DFT results

[PBEsol ΔSCF on r2SCAN+rVV10 geometries] F-terminated amorphous Al₂O₃ (7.2 F nm⁻²), surface Al atom (bonded to F and 4 O, and to N of the adsorbate; 1.7 Å below the adsorbate-free surface's top heavy atom) beside intact adsorbed SiMe2(NMe2)2, coverage 0.90 per nm² (remark: its lab check passed, but had no case like this; one small patch, and a learned potential made the glass; the surface is metastable, as it has a lower form): aluminum 2p3/2 core-electron binding energy shift (ΔCEBE) from the same level in the substrate = 0.51 eV